First-principles data

compound  space group  case  theory  remark  result
MnCo8  I4/mmm  (001) surface, 3.5 Å film  DFT (r2SCAN)  -  spin polarisation near the Fermi level -54.08 %; highest spin magnetic moment among all atomic sites 4.050 Bohr magnetons
Al6CoCu2Rh  P3m1  neutral antisite cobalt on the aluminum sublattice (CoAl) (next to 6 Al, 4 Cu and 1 Rh), 30 atoms per supercell  hybrid DFT (HSE06)  -  spin polarisation near the Fermi level -22.16 %; total spin moment per cell 4.757 Bohr magnetons; highest spin magnetic moment among all atomic sites 2.023 Bohr magnetons
CoRh8  I4/mmm  (001)-oriented surface, thickness t = 5.6 Å  DFT (r2SCAN)  not the ground state  spin polarisation near the Fermi level 11.01 %; highest spin magnetic moment among all atomic sites 2.210 Bohr magnetons
Ag2NiO2  R-3m  nitrogen dopant on an oxygen site (NO), 7.14% N substitution  DFT (r2SCAN)  doubtful  spin polarisation near the Fermi level 75.12 %; total spin moment per cell 4.856 Bohr magnetons
TbB6 (terbium hexaboride)  Pm-3m  (111)-oriented surface, thickness t = 7.1 Å  DFT-PBEsol  -  spin polarisation near the Fermi level -86.04 %; highest spin magnetic moment among all atomic sites 5.776 Bohr magnetons
ScHfCuGa  F-43m  (110) surface, 4.6 Å film  DFT (r2SCAN)  -  spin polarisation near the Fermi level 56.29 %
FeGa5Ru4  P4/mmm  (110)-oriented surface, thickness t = 4.2 Å  hybrid DFT (HSE06)  doubtful  spin polarisation near the Fermi level -19.66 %
Ta2WVS8  P-6m2  -  HSE06+D3(BJ)  -  spin polarisation near the Fermi level -31.76 %; highest spin magnetic moment among all atomic sites 1.081 Bohr magnetons